Calculated properties

According to r²SCAN, unsaturated Si bond on an Si atom bonded to one Ge, one O and one Si near the interface of HfO2/SiO2 on Si0.75Ge0.25(001) with the in-plane lattice constant of Si (0.6 Å into the Si0.75Ge0.25 from interface 1, the upper (001) face of Si0.75Ge0.25 against SiO2, total charge +1, reaction: Si-H → bare Si + H in a nearby bond) (remark: one path at one site in one model; the same calculation in HSE06 missed its lab check) has an energy of the transition state relative to the neutral passivated site alone and a hole at the valence edge of Si0.75Ge0.25 of 2.85 eV and an energy of the final state relative to the neutral passivated site alone and a hole at the valence edge of Si0.75Ge0.25 of 2.08 eV.